Simulation summary

1. CoPS₃ in C2/m: DFT (LDA) density of states within about 0.2 eV of the Fermi level 0.535 states/eV per atom
2. Nb-Mo compound Nb₅Mo in P4/mmm: DFT-PBEsol density of states within about 0.2 eV of the Fermi level 1.153 states/eV per atom
3. MoSe3 in P6322: mTASK (remark: doubtful: the cell's symmetry or starting geometry may have kept it from a lower structure) density of states within about 0.2 eV of the Fermi level 0.556 states/eV per atom
4. TiNbSi₂As₂ in P4mm: HSEsol density of states within about 0.2 eV of the Fermi level 0.242 states/eV per atom, shear modulus (Hill average) 118.5 GPa, Young's modulus (Hill average) 286.9 GPa, elastic constant C11 312.9 GPa, elastic constant C12 95.09 GPa, elastic constant C13 79.50 GPa